Q: What does ωB97M-V/C-PCM//B3LYP-D4 with no outer waters give for Pt(OH)4(H2O)2 + C2H5NO2 = Pt(C2H4NO2)(OH)3(H2O) + 2 H2O (aqueous) (ligand, in any protonation state: glycinate) (remark: not checked against measurements, and ωB97M-V/SMD's mean absolute error on binding constants is 9.3 log units)?
A: The log Keq at 25 °C is 19.8.

Q: What does HSE06-D3(BJ)//r2SCAN+rVV10 give for the etch step *AsH2 + *AsH → *As + AsH3(g) (AsH3 forming from AsH2 and a neighbouring AsH; once the site has reacted with 3 HF) on bare GaAs(110) (1.35 nm² cell) (remark: not checked against measurements; a better way to the gas may need less; the product's form varies between like surfaces; the reference surface relaxed to a lower form)?
A: The desorption energy E_des of the volatile product is 1.19 eV.

Q: What does optB88-vdW//rev-vdW-DF2 give for the decomposition of surface-bound CH3CH2I to surface-bound CH2CH2I and H on Ru(0001) with 2.9 coadsorbed CH2CHCH2 per nm² (cell cross-section 1.02 nm^2) (remark: the same calculation in rev-vdW-DF2 missed its lab check on clean surfaces' barriers; an adsorbed state may be short-lived)?
A: The reverse barrier referenced to the products adsorbed separately is 0.44 eV.

Task: estimate the r2SCAN+rVV10//rev-vdW-DF2 result for Ti(N(CH3)2)2Cl2 adsorbed on Si-terminated C54-TiSi2(111) precovered with 8.8 Si per nm² (cell cross-section 1.82 nm^2) (remark: the same calculation in rev-vdW-DF2 missed its lab check on clean surfaces; the search may have missed a lower arrangement of the layer; the clean surface's cell may differ in width; it binds differently on the clean surface).
Answer: change in adsorption energy relative to the clean surface (positive = weaker binding) 0.98 eV

Task: estimate the DLPNO-CCSD(T)/CBS//B3LYP-D4 plus ωB97M-V/SMD solvation result for the H3O⁺-assisted cleavage of the Si-Si bond in the silicon model cluster SiHF2-SiH3 by HF in water (with 3 extra water molecules treated explicitly, 1 mol L⁻¹ preassembled etchant, via an associative pathway) (remark: this method missed its lab check; the change with temperature is unreliable).
Answer: log10(k_Eyring/s⁻¹) per bond at 80 °C with 1 mol/L pre-associated etchant -6.2

Task: estimate the rev-vdW-DF2 result for Cl adsorbed on the Si-terminated (112) surface of tetragonal WSi2 with 14.5 preadsorbed O atoms per nm² (cell cross-section 1.24 nm^2) (remark: the surface itself rearranges; the layer rearranges into a higher form than its reference, and a lower one may exist; the layer has a lower arrangement that the search missed; may include a further rebuilding of the surface).
Answer: sum of net atomic Bader charges over the adsorbate -0.73 e, ΔWF on adsorption -0.11 eV and highest harmonic wavenumber of the adsorbate 386 cm^-1

Task: estimate the HISS result for interstitial H in amorphous In-Sn-Zn oxide (In:Sn:Zn = 1:1:1) (150-atom sample no. 6) (remark: a learned potential made the glass; not checked against measurements).
Answer: Ec − E(+1/-1) between the ground-state sites of the two charge states (q = -1: hydride only) -1.07 eV and CTL (+1/-1) depth from the CBM, most stable site at each charge -0.73 eV

Q: What does r2SCAN+rVV10 give for a free-standing (-111) slab of monoclinic (P21/c) Hf0.5Zr0.5O2 with 5 cation layers (alternating Hf and Zr planes, 4 O replaced by NH per 44 Å² cell on each surface) (remark: not checked against measurements; sensitive to the arrangement of H)?
A: The abs. face-to-face vacuum-level offset is 0.02 eV and the IP − IP_bare (each from the bulk valence band edge and averaged over both faces) is -2.24 eV.

Task: estimate the r2SCAN+rVV10 result for one HF molecule in As2Se3 in the amorphous state (one amorphous cell, at the diffusion path's bottleneck, nearest atom 2.24 Å from its center in the gas-free matrix, minimum penetrant–matrix distance H–Se 2.04 Å) (remark: a learned potential made the glass; a lower path may be missing).
Answer: length of the activated jump 3.3 Å, net displacement of the most displaced host atom in the barrier-crossing event 1.1 Å, ETS − E(shallower site) for that single hop at coarser settings 0.39 eV and single-jump Ea from the more stable side (coarser settings) 0.51 eV

Task: estimate the DD-PBE0 result for interstitial O in amorphous InGaZnO4 of low density (5.24 g/cm³) (at a site where it rests at charge 0 as a peroxide ion, with O bonded to Ga at 1.93 Å, Zn at 2.25 Å, In at 2.48 Å, and O bonded to Zn at 2.11 Å, In at 2.15 Å, Zn at 2.38 Å) (remark: a learned potential made the glass; not checked against measurements, and a related check on crystals missed; a single hole may be bound too weakly; one site in one model; includes a lasting rearrangement of the glass; a lower form of another sort isn't counted).
Answer: effective correlation energy U -1.00 eV

Q: What does r2SCAN+rVV10 give for the band of the bend of OH bonded to three La (the highest in wavenumber of 3 such; one mode per cell) at the reacting site before the step O-H* + MoO2Cl2 → O-MoO2Cl* + HCl on hydroxylated hexagonal La2O3(0001) surface with 10.0 OH/nm² (supercell cross-section 1.2 nm²) (remark: not checked against measurements; one of several forms of this termination)?
A: The surface-normal component of the infrared intensity per cell is 2.2 km/mol.

Q: What does ωB97M-V/SMD//B3LYP-D4 with no outer waters give for the aqueous conversion of [Ce(CO3)(H2O)7]⁺ (capped square antiprismatic, doublet, ligand bound by 2 O) to [Ce(CO3)(H2O)6]⁺ (dodecahedral, doublet, ligand bound by 2 O) (balanced by liquid water; ligand, in any protonation state: carbonate) (remark: not checked against measurements)?
A: The ΔG°(25 °C) is 0.1 kJ mol⁻¹.

Task: estimate the TASK result for interstitial H near the a-La2O3/a-SiO2 interface (distance to interface 1 = 5.5 Å, in a-La2O3, local coordination 1 La + 1 O at q = +2, 4 La at q = -1) (remark: one site in one model; a metastable level in HSE06; the glass itself may hold the carrier; includes a wider rearrangement of the stack; the H stays a proton, with its electrons on the stack's own atoms; not converged with the cell's size; its depth differs with its charge; the same calculation in HSE06 missed its lab check).
Answer: trap energy ET − EV for the +1/0 transition, with respect to the a-La2O3 valence band 3.93 eV

Task: estimate the HSE06 on r2SCAN geometries result for carbon on the nitrogen sublattice at a threading screw dislocation with b = [0001] in AlN (aluminum nitride) [#186] (b = [0001], u = [0001], lowest-energy core of those found, linear defect density 1/(10.0 Å)) (remark: not checked against measurements).
Answer: lowest-formation-energy charge state in the dislocation core, EF at midgap -1 e, stable q (bulk site, EF − EV = Eg/2) -1 e, Fermi level above the bulk VBM at which the defect at the core changes between charge states +2 and +1 2.09 eV, Fermi level above the bulk VBM at which the defect at the core changes between charge states +1 and -1 2.76 eV, charge transition level ε(+1/0) in the bulk, relative to the VBM 0.68 eV and charge transition level ε(0/-1) in the bulk, relative to the VBM 1.67 eV

Task: estimate the DFT-r2SCAN result for the bound He–vacancy pair, with the vacancy on the Ti site, in Ti5Si3 (pentatitanium trisilicide) [#193] (minimum-energy site among the crystallographically distinct Ti positions) (remark: not checked against measurements).
Answer: log₁₀ cv for 50% He trapping at 100 °C (cv in vacancies per host atom) -12.3, log₁₀ cv for 50% He trapping at 400 °C (cv in vacancies per host atom) -7.2 and log₁₀ cv for 50% He trapping at 800 °C (cv in vacancies per host atom) -4.8

Q: What does HSE06 (partly with r2SCAN force constants) + T-matrix and Boltzmann transport give for W on Ge's site in rutile GeO2 [P42/mnm] (charge +1, 1 unpaired electron, no free-carrier scattering, 1e20 defects/cm³) (remark: the same calculation in r2SCAN missed its lab check on dopants that give free carriers; the defect's scattering is probably a little low; leaves out scattering by the defect's spin or reorientation)?
A: The defect contribution to the mean phonon scattering rate at 1.5 THz is 0.60 ns⁻¹, the defect contribution to the mean phonon scattering rate at 2 THz is 2.3 ns⁻¹, the defect contribution to the mean phonon scattering rate at 3 THz is 33 ns⁻¹, the defect contribution to the mean phonon scattering rate at 4 THz is 150 ns⁻¹, the defect contribution to the mean phonon scattering rate at 6 THz is 56 ns⁻¹ and the defect contribution to the mean phonon scattering rate at 8 THz is 41 ns⁻¹.

Q: What does r2SCAN+rVV10 give for initially bare Ta(110), after adsorbing 6.5 Cl per nm² (0.92 nm² cell) (remark: from a provisional projection)?
A: The mean Cl-Ta ICOHP for added chlorine bonded to 3 Ta is -2.49 eV and the mean BO(Cl–Ta) by ICOBI, added Cl bonded to 3 Ta is 0.34.

Task: estimate the r2SCAN+rVV10 result for CO on bare WC(0001) (W termination) (non-dissociative adsorption, θ = 1.14 nm⁻²).
Answer: substrate deformation energy E_def,sub 0.11 eV, adsorbate deformation energy 0.98 eV, adsorbate-slab interaction energy, excluding deformation energies -3.09 eV, ΔEc,nl on adsorption (nonlocal dispersion term) -0.22 eV, ΔZPE_ads 0.05 eV and highest harmonic vibrational frequency of the adsorbate 1360 cm^-1

Q: What does r2SCAN-D4//ωB97X-D3(BJ) give for the gas-phase protolysis Nb((CH3)3CN)(N(CH3)2)3 + N2H4 → Nb((CH3)3CN)(N(CH3)2)2(NH2NH) + HN(CH3)2 (remark: the same calculation in ωB97M-V missed its lab check on activation energies)?
A: The enthalpy of the singlet transition state relative to the separated reactants at 298 K is 0.0 kJ mol⁻¹.

Task: estimate the G0W0@r2SCAN + r2SCAN relaxation energies result for a Si(Se) center in ordered Mg0.125Zn0.875Se [#216] (ordered alloy, 16e site, 4 Zn neighbours at a mean 2.47 Å) (remark: a charge may not be stable; an unsure finite-size correction; may be too deep; the host's gap may be too narrow; not converged with the cell's size; not checked against measurements).
Answer: charge-state transition level (4+/2+) referenced to the VBM 0.46 eV

Task: estimate the DFT-r2SCAN result for H_i defect near the interface of nitrided SiO2 on the (11-20) face of 4H-SiC (6.8 Å into the 4H-SiC from interface 2, bonded to 1 C at charge +1, bonded to 4 Si at charge -1, Fermi level at the VBM of 4H-SiC, against H2 molecules) (remark: one site in one model; its depth differs with its charge; not checked against measurements).
Answer: defect formation energy in charge state -1 3.83 eV

Q: What does DFT-PBEsol give for antipolar Pbca HfO2 co-doped with 3.12% Al and 3.12% Y on the cation sublattice and charge-compensated by 1.56% vacancies on the O sublattice (fully relaxed Hf30AlYO63 supercell, one special quasi-random structure) (remark: not checked against measurements)?
A: The pseudocubic lattice parameter, shortest axis is 4.996 Å, the intermediate pseudocubic lattice constant is 5.056 Å and the longest cell edge in the pseudocubic setting is 5.212 Å.

Task: estimate the RPBE//r2SCAN+rVV10 result for a neutral C atom on As's site in +3.0% biaxially strained clean GaAs(110) (periodic surface cell, 1.44 nm²) (remark: r2SCAN+rVV10 missed its lab check).
Answer: ΔE_seg(L6→L1, the top layer), negative for favourable segregation 0.11 eV, segregation energy from the sixth atomic layer to the second atomic layer, negative if favourable -0.18 eV, energy change on moving the atom from the sixth layer to the third layer 0.06 eV and ΔE_seg (L6 → L4), <0 favourable -0.04 eV

Task: estimate the RPBE//rev-vdW-DF2 result for *SiHF → *SiF + *H on the Co/Si-terminated CoSi2(110) facet (remark: not checked against measurements).
Answer: reaction energy for separately adsorbed reactants and products -0.50 eV